Calculated properties

Task: estimate the DFT-r2SCAN result for the (110) surface of FeAuZn (P4/nmm) (8.3 Å film).
Answer: γ_surf 1.29 J/m^2

Task: estimate the DFT-PBEsol result for the D0a Pt₃Nb(100) surface (t_film = 4.6 Å).
Answer: γ_surf 2.11 J/m^2

Q: What does optPBE-vdW give for the Cu₂SrAs₂(100) surface (P4/nmm) (t_film = 8.5 Å) (remark: doubtful: it includes the strain energy of another functional's geometry)?
A: The γ_surf is 0.79 J/m^2.

Task: estimate the DFT-PBEsol result for the AuTiZr₂(110) surface (P4/mmm) (t_film = 6.6 Å).
Answer: γ_surf 1.76 J/m^2

Task: estimate the DFT-r2SCAN result for the (010) surface of Hf5ZrRu6 (Cmmm) (13.6 Å film).
Answer: γ_surf 2.54 J/m^2

Task: estimate the DFT-HSE06 result for the TaWAs₃(100) surface (C2/m) (t_film = 16.6 Å) (remark: doubtful: it includes the strain energy of another functional's geometry).
Answer: γ_surf 0.74 J/m^2

Q: What does DFT (LDA) give for the Bi₃Au₂(0001) surface (P6₃/mmc) (t_film = 13.3 Å) (remark: doubtful: it includes the strain energy of another functional's geometry)?
A: The γ_surf is 0.79 J/m^2.

Task: estimate the DFT-r2SCAN result for the (10-11) surface of Ba2N (R-3m) (13.4 Å film).
Answer: γ_surf 0.29 J/m^2

Task: estimate the mBEEF result for the Cd₂Th(101̄1) surface (P6/mmm) (t_film = 10.6 Å) (remark: doubtful: it includes the strain energy of another functional's geometry).
Answer: γ_surf 0.88 J/m^2

Task: estimate the DFT-r2SCAN result for the CaBaGe(100) surface (Pnma) (t_film = 8.5 Å).
Answer: γ_surf 0.90 J/m^2

Q: What does HSEsol give for the W₄VTa₃(110) surface (P4/mmm) (t_film = 11.2 Å) (remark: doubtful: it includes the strain energy of another functional's geometry)?
A: The γ_surf is 3.37 J/m^2.

Q: What does WC give for the CaAs₂(010) surface (P2₁/m) (t_film = 7.5 Å) (remark: doubtful: it includes the strain energy of another functional's geometry)?
A: The γ_surf is 0.73 J/m^2.